DFT results

1. AlTaO4 in #1, ordered Cm structure with 62% unlike-atom pairs: r2SCAN meta-GGA total energy with respect to the Cmc21-ordered phase -75.89 meV per atom